First-principles data

With rev-vdW-DF2, we obtain for Ag3Pd3InSb in Imm2 an electronic DOS in a window of about ±0.2 eV centered on the Fermi energy of 0.378 states/eV per atom.

With r2SCAN, we obtain for Mg3CdZn3O7 in R3m (+2.4% biaxial strain in the (0001) plane) a perpendicular strain ε<sub>⊥</sub> along the (0001) normal of -1.696 %.

With PET-OMAD-S (machine-learned potential), we obtain for SrIr<sub>2</sub>B<sub>2</sub> in Fddd ((001)-plane biaxial strain: +4.5%, cell clamped out of plane) an E<sub>strained</sub> − E<sub>unstrained</sub> of 65.89 meV per atom and a mean in-plane normal stress in the tension-positive convention of 14.11 GPa.

With vdW-DF-cx, we obtain for Nb<sub>3</sub>WFe<sub>2</sub> in P4/mmm (FM ordering) an electronic DOS in a window of about ±0.4 eV centered on the Fermi energy of 0.899 states/eV per atom, a degree of spin polarisation around E<sub>F</sub> of 27.58 % and a maximum spin magnetic moment on a single atom of 1.287 μB.

Calculations on In<sub>2</sub>GaSe<sub>2</sub>S in P3m1 (shear strain of +3.6% between the [1-100] and [0001] directions) with rev-vdW-DF2 yield an electron effective mass of 0.07 mₑ.

With HSE06, we obtain for Zr<sub>4</sub>VCrN<sub>6</sub> in C2/m (remark: doubtful) a formation enthalpy of -1.40 eV/atom.

With optB88-vdW, we obtain for Ni<sub>5</sub>Cu<sub>7</sub> in Cmmm a net spin moment of 0.09 μB per atom.

Calculations on β-SnS in Cmcm (+1.6% uniaxial strain along [010], other dimensions held) with LDA yield a median of the optical transition energies of 2.444 eV.